Computed values

| crystal | symmetry | case | method | remark | result |
|---|---|---|---|---|---|
| ruthenium aluminide (RuAl) | Pm-3m, No. 221 | Sc_Ru at the unstable stacking fault (USF) of the [001](110) slip system | r²SCAN | not checked against measurements; the reference site may not be converged; this method probably overstates the magnetism; the straight path's top, though a path that relaxes sideways is lower | E_seg at the site nearest the fault plane, negative for binding -0.507 eV |
| MnP-type RhSi(011) slab in which one Rh atom 0.5 Å below the Si-terminated surface is replaced by As | - | lattice parameters b < a < c, As moves off the lattice site on relaxation | rev-vdW-DF2 | this method missed its lab check on pure metals; metastable, as the impurity lies lower away from the site; reference state: a whole plane shifted sideways, so it may depend on the slab's size | segregation energy E_seg with respect to the same type of site at a depth of 3.3 Å (negative if this site is favoured) -1.39 eV |
| osmium (Os) | P63/mmc, No. 194 | W replacing Os at the I2 fault, (0001) plane, | PBEsol on r²SCAN geometries | not checked against measurements; the reference site may not be converged | E_seg at the site nearest the fault plane, negative for binding -0.057 eV |
| gallium arsenide (GaAs) | F-43m, No. 216 | substitutional Al on the Ga sublattice at an anti-phase boundary on (110), after shear displacement parallel to the boundary plane, starting from the ideal structure, defect charge q = 0 | r²SCAN (VASP) | not checked against measurements | E_seg at the site nearest the fault plane, negative for binding 0.266 eV; E_seg at the most stable site near the fault, negative for binding 0.003 eV |
| aluminum phosphide (AlP) | F-43m, No. 216 | Sn_Al at the ISF on the (111) plane, charge state +1 | HSE06 on r²SCAN geometries (VASP) | not checked against measurements; uncertain by about 0.005 eV from the potential step across the fault | dopant segregation energy at the site closest to the fault plane, taken from the side of the polar fault with the lower dopant energy, negative values meaning segregation is favored 0.039 eV; dopant segregation energy at the most favorable site near the fault, taken from the side of the polar fault with the lower dopant energy, negative values meaning segregation is favored 0.019 eV |
| cadmium sulfide (CdS) | P63mc, No. 186 | Br replacing S at the I2 fault, (0001) plane,, charge state +1 | r²SCAN | not checked against measurements | dopant segregation energy at the site closest to the fault plane, taken from the side of the polar fault with the lower dopant energy, negative values meaning segregation is favored 0.022 eV; dopant segregation energy at the most favorable site near the fault, taken from the side of the polar fault with the lower dopant energy, negative values meaning segregation is favored 0.002 eV |
| intermetallic IrAl | Pm-3m, No. 221 | substitutional Ru on the Ir sublattice at an anti-phase boundary on (110), displacement vector 1/2[1-11], after lateral displacement from the ideal structure | RPBE on r²SCAN geometries | not checked against measurements | E_seg at the site nearest the fault plane, negative for binding 0.721 eV; E_seg at the most stable site near the fault, negative for binding 0.213 eV |
| CdTe | F-43m | Te vacancy at the intrinsic stacking fault on (111), charge 0 | PBEsol on r²SCAN geometries | not checked against measurements | E_seg at the site nearest the fault plane, negative for binding -0.012 eV |
| silicon carbide (SiC) | P63mc, No. 186 | substitutional P on the Si site at the (4,2) single Shockley stacking fault on the (0001) plane, 6H stacking, Zhdanov indices ordered towards the Si face, total charge +1 e | HSE06 on r²SCAN geometries | not checked against measurements | dopant segregation energy at the site closest to the fault plane, taken from the side of the polar fault with the lower dopant energy, negative values meaning segregation is favored 0.062 eV; dopant segregation energy at the most favorable site near the fault, taken from the side of the polar fault with the lower dopant energy, negative values meaning segregation is favored 0.016 eV |
| scandium trialuminide (Al3Sc) | Pm-3m, No. 221 | Zr substituting for Al at the (111) coherent twin boundary | PBEsol on r²SCAN geometries | not checked against measurements | E_seg at the site nearest the fault plane, negative for binding 0.022 eV; E_seg at the most stable site near the fault, negative for binding -0.081 eV |
| tungsten (W) | Im-3m, No. 229 | W-site Cu at the energy barrier top for 1/2[1-11] shear on (110) | r²SCAN | not checked against measurements; the reference site may not be converged | E_seg at the site nearest the fault plane, negative for binding -0.921 eV; change in fault energy per 1% of sites, estimated for a dilute random solid solution -47.5 mJ/m² |
| boron nitride (BN) | F-43m, No. 216 | Mn_B at the ISF on the (111) plane, charge state -1 | PBEsol on r²SCAN geometries | not checked against measurements | dopant segregation energy at the site closest to the fault plane, taken from the side of the polar fault with the lower dopant energy, negative values meaning segregation is favored -0.196 eV |